First-principles data

Formula  Symmetry  Case  Functional  Remark  Specific surface energy [J m⁻²]
hexagonal Na3Sb  P63/mmc  (0001) surface, 19.1 Å film  PBE+D3  doubtful: it includes the strain energy of another functional's geometry  0.45
rutile magnesium fluoride  P4_2/mnm  (101) surface plane, 10.3 Å thick layer  PET-MAD-S 1.6 (machine-learned potential)  -  0.90
vacancy-ordered double perovskite rubidium hexabromostannate  -  (111) surface plane, 6.1 Å thick layer  DFT-PBEsol  -  0.06
orthorhombic B3NP2  Imm2  (100) surface plane, 9.0 Å thick layer  SCAN  doubtful: it includes the strain energy of another functional's geometry  1.19
orthorhombic nickel germanide  -  (100) surface plane, 10.6 Å thick layer  RPBE  -  1.62
In2AlAs3  P3m1  (11-20) surface, 8.5 Å film  DFT (LDA)  doubtful: it includes the strain energy of another functional's geometry  0.66
β-GaAlO3  -  (001) surface plane, 16.8 Å thick layer  DFT-PBE  -  1.94
HfCoNiSi2  I-4m2  (100) surface, 5.6 Å film  DFT-PBE  -  2.33
monoclinic Hf-Zr compound Hf3Zr2  C2/m  (001) surface plane, 21.7 Å thick layer  DFT (LDA)  doubtful: it includes the strain energy of another functional's geometry  2.22
monoclinic Cu-Au compound CuAu  C2/m  (010) surface plane, 5.5 Å thick layer  PET-MAD-S 1.6 (machine-learned potential)  -  1.28
niningerite (magnesium sulphide)  -  (001) surface plane, 10.4 Å thick layer  PET-OMAD-S+D3(BJ) (machine-learned potential)  -  0.79
cubic boron arsenide  F-43m  (110) surface plane, 5.1 Å thick layer  DFT (LDA)  doubtful: it includes the strain energy of another functional's geometry  1.87
rhombohedral magnesium tin arsenide MgSnAs2  R3m  (11-20) surface plane, 8.6 Å thick layer  PET-OMat-S (machine-learned potential)  -  0.46
Pt2Mo-type VNi2  Immm  (110) surface plane, 10.2 Å thick layer  MEAM (force field)  -  2.00
C49 zirconium disilicide  -  (001) surface plane, 9.2 Å thick layer  DFT (LDA)  doubtful: it includes the strain energy of another functional's geometry  1.83
Ga5PAs4  R3m  (11-20) surface, 7.9 Å film  DFT-PBEsol  -  0.70